Simulation summary

compound & case & functional & remark & net areal density of Cu atoms added per cycle at 200 °C [atoms/nm²] & net areal density of Cu atoms added per cycle at 300 °C [atoms/nm²] \\
\hline
Cu deposition on the (111) face of Cu via thermal ALD half-cycles of Cu(acac)2 and H$_2$O & doses: 10 Pa for 2 s then 100 Pa for 10 s, with 5 s purges, acac: acetylacetonate & a mean-field microkinetic model on r2SCAN+rVV10//rev-vdW-DF2 (worse than guessing on published processes) & this model missed its lab check; the precursor already loosens a ligand as it lands; the model has no sink for the precursor's carbon, so any that stays limits growth; saturation is unsure, as dense layers rebuild the surface; no growth of Cu, with solid C favoured; that may be false, as this functional puts deposition too far uphill & 0.00 & 0.00 \\